According to HSE06, a tin–hydrogen defect pair (Sn_Si–Hᵢ) in α-quartz silica (charge 0, spin 1/2, about C1 symmetry, nucleus: O with 2 Si at 1.62 Å, 2.97 Å from the atom with the most spin) has a site-projected net spin of p character (PAW sphere) of 0.031 electrons.